Calculated properties

Q: What does PBEsol give for Ca migration by the interstitial mechanism in CuAu-I ordered InGaAs2 [P-4m2] (an ordered alloy, path: the lowest for long-range travel within one plane, charge +2) (remark: a rival form or path lies close; not checked against measurements)?
A: The migration volume (positive if pressure raises the barrier) is 6.6 Å³, the slope of the migration barrier with tensile biaxial strain in the (001) plane is -30 meV/%, the slope of the migration barrier with tensile strain under uniaxial stress along [100] of the tetragonal cell (minimum over orientations) is -57 meV/% and the slope of the migration barrier with tensile strain under uniaxial stress along [100] of the tetragonal cell (maximum over orientations) is 29 meV/%.

Task: estimate the r2SCAN result for interstitial tantalum (Ta(i)) diffusion in tetragonal germanium oxide (path: the lowest for long-range travel along one line, charge +3) (remark: a rival form or path lies close; not checked against measurements).
Answer: migration volume (positive if pressure raises the barrier) -2.9 Å³, slope of the migration barrier with tensile biaxial strain in the (001) plane 31 meV/%, slope of the migration barrier with tensile strain under uniaxial stress along [100] (minimum over orientations) -54 meV/% and slope of the migration barrier with tensile strain under uniaxial stress along [100] (maximum over orientations) 70 meV/%

Task: estimate the HSE06 result for interstitial germanium (Ge(i)) diffusion in rhombohedral lanthanum aluminum oxide [R-3c] (path: the lowest for long-range travel, charge 0) (remark: rough, as the host's stress is far from linear; depends on the cell's size; a rival form or path lies close; not checked against measurements).
Answer: migration volume (positive if pressure raises the barrier) 14.1 Å³, slope of the migration barrier with tensile biaxial strain in the (001) plane -332 meV/%, slope of the migration barrier with tensile strain under uniaxial stress along [100] (minimum over orientations) -181 meV/% and slope of the migration barrier with tensile strain under uniaxial stress along [100] (maximum over orientations) 49 meV/%